| Crystal | Symmetry | Method | Result |
|---|---|---|---|
| Pd₃In intermetallic | Pm-3m, No. 221 | HSE06 | N(E) within ~0.2 eV of EF 0.417 states/eV per atom; average electron speed at the Fermi level 6.504 10⁵ m/s |
| Mo3AgO8 | C2/m | PBEsol | formation energy -1.71 eV/atom |